DFT results

1. rock-salt BaO (Fm-3m, No. 225): PBE+D3(BJ) electron effective mass 0.48 m₀; vs expt.: BaO (phase not stated): electron mass 0.59 m_e (600 K, Hall mobility)
2. zinc-blende CdTe (F-43m), Zn substituting for Cd, 1 in 16: LDA a 6.396 Å, average of the 4 shortest interatomic distances from the doping site 2.623 Å, volumetric strain based on volume per atom -1.240 %
3. AlIn$_5$TeSe$_3$S$_2$, 2D slab: GGA-PBE (remark: doubtful) VBM depth below vacuum 5.7 eV
4. Ag$_2$O$_3$ (Fdd2, No. 43): r2SCANh+D4 calculated smallest direct gap 1.617 eV
5. Y$_2$Se$_3$ (R-3m, No. 166), 2D slab, 3 layers thick: HSE03 calculated smallest direct gap 2.877 eV
6. ZnPS$_3$ (C2/m, No. 12), 2D slab, 2 layers thick: rev-vdW-DF2 E$_{vac}$ − E$_{CBM}$ 4.2 eV
7. WSiC2 (P3m1), Sc substituting for W (site 1 of 3), 8.33% Sc: r²SCAN a 3.116 Å, unit-cell parameter c 16.62 Å, average of the 4 shortest interatomic distances from the doping site 2.153 Å, volumetric strain based on volume per atom 0.990 %
8. Ca$_2$N(11-20) surface (R-3m, No. 166), thickness t = 9.0 Å: r²SCAN (remark: doubtful: it includes the strain energy of another functional's geometry) E$_{surf}$ 1.0 J/m^2
9. rock-salt NaH(110) surface, thickness t = 11.9 Å: r²SCAN E$_{vac}$ − E$_{CBM}$ 0.9 eV
10. BiAsSb2Se3Te3 (Pm): HSE (remark: doubtful: the step to a band edge, which was taken from another method's bands, may not hold here) calculated energy band gap 0.4 eV
11. SiP, Se replacing P (site 3 of 3) in a sheet, 1 out of 18: LDA (remark: doubtful: it includes the strain energy of another functional's geometry) energy of substitution 0.8 eV
12. Sn$_3$GeO$_8$ (Immm, No. 71), Ga replacing Sn (site 2 of 2), 1 out of 6: LDA energy of substitution 1.2 eV
13. Al$_2$AsSb(11-20) surface (R3m, No. 160), thickness t = 10.5 Å: GGA-PBE VBM depth below vacuum 5.0 eV
14. Co$_2$NiSi$_6$(100) surface (I4/mmm, No. 139), thickness t = 7.5 Å: GGA-PBEsol E$_{surf}$ 1.9 J/m^2
15. ZrVC$_2$ (P4/mmm, No. 123): GGA-PBE (remark: doubtful: it includes the strain energy of another functional's geometry) formation energy per atom -0.5 eV/atom
16. 3R-MoSe2 (R3m), sheet, 1 layer: rev-vdW-DF2 calculated smallest direct gap 1.511 eV; vs expt.: bulk MoSe2 (P63/mmc): smallest direct gap 1.55 eV (single crystal, 300 K, A exciton transition energy, exciton binding not added, piezoreflectance)